PBE0@PBE gives Si2CN4 (Aea2) (biaxial ε∥ = +3.6%, (001) plane) a calculated Eg (direct) of 6.352 eV.